First-principles data

* gas-phase reaction Ru(C6H6) + C6H5OH → RuH(OC6H5)(C6H6), second reactant: a molecular model of a phenolic hydroxyl; surface modeled: an oxidised carbon mask, or a resist: ωB97X-D3(BJ) Hirshfeld charge on the Ru in the product 0.37 e
* gaseous Mo(iPrCp)2H2: PBE0-D3(BJ) shortest Mo-C distance (centre to ligand) 2.224 Å, longest Mo-C distance (centre to ligand) 2.342 Å, Mo-H distance (centre to ligand) 1.675 Å, intrinsic atomic orbital charge on the central Mo 0.65 e, Bader charge on the central Mo 1.29 e
* reaction 6 Al(C2H5)3(g) + 1/2 [ScI3]2(g) → Al3Sc(s) + 3 Al(C2H5)2I(g) + 12 C2H4(g) + 6 H2(g): r2SCAN+rVV10//rev-vdW-DF2 (remark: this method missed its lab check, putting depositions too far uphill) electronic reaction energy 11.73 eV, reaction free energy with each gas at 1 bar (200 °C) 1.16 eV, reaction free energy with each gas at 1 bar (300 °C) -0.69 eV, reaction free energy with each gas at 1 bar (400 °C) -2.52 eV
* Ne + S system (two neutral atoms in free space), lowest electronic state found, classical scattering by the repulsive part of the potential, by centre-of-mass energy: scalar-relativistic LDA (remark: not checked against measurements) momentum-transfer cross section (at 100 eV) 2.20 Å², momentum-transfer cross section (at 300 eV) 1.29 Å², momentum-transfer cross section (at 1000 eV) 0.571 Å², momentum-transfer cross section (at 3000 eV) 0.227 Å²
* Pt3Ge2 [Cmcm], r2SCAN structure, axes a < c < b: r²SCAN ballistic conductance per area (across the (001) plane) 0.518 ×10¹⁵ S/m², ballistic conductance per area (across the (100) plane) 0.737 ×10¹⁵ S/m², ballistic conductance per area (across the (010) plane) 0.493 ×10¹⁵ S/m², ballistic conductance per area (across the (110) plane) 0.718 ×10¹⁵ S/m², ballistic conductance per area (across the (101) plane) 0.691 ×10¹⁵ S/m², ballistic conductance per area (across the (011) plane) 0.509 ×10¹⁵ S/m²
* the gas-phase reaction SiMe3(NHSiMe3) + H2O → SiMe3(OH) + SiMe3(NH2): ωB97M-V//PBE0-D3(BJ) (remark: not checked against measurements; the barrier from the reactants' complex may be much higher) activation enthalpy at 298 K (one step, from separated reactants) 109.8 kJ/mol, Gibbs energy of activation at 298 K and 1 bar (one step, from separated reactants) 159 kJ/mol, Gibbs energy of activation at 500 K and 1 bar (one step, from separated reactants) 193 kJ/mol, Gibbs energy of activation at 700 K and 1 bar (one step, from separated reactants) 227 kJ/mol
* O interstitial in amorphous In-Ga-Zn-O (In:Ga:Zn = 10:1:1), charge -2, as an oxide ion, with O bonded to In at 2.09 Å, In at 2.14 Å, In at 2.20 Å: r²SCAN (remark: a learned potential made the glass) highest harmonic wavenumber of the defect's atoms, with the host held 558 cm-1, Bader charge of that O -1.27 e
* amorphous InGaZnO4 of low density (5.24 g/cm³), O atom (bonded to 3 In; 3.49 Å from the defect) at an O vacancy holding two H (charge 0; as two H on metals; the missing O was bonded to 2 In and 1 Ga; nearest metals Ga at 1.8 Å, In at 2.3 Å, In at 2.4 Å, Ga at 3.2 Å and Ga at 3.4 Å): HSE06 on r2SCAN geometries (remark: such values missed their lab check; a learned potential made the glass) quadrupole coupling C_Q of ¹⁷O 6.02 MHz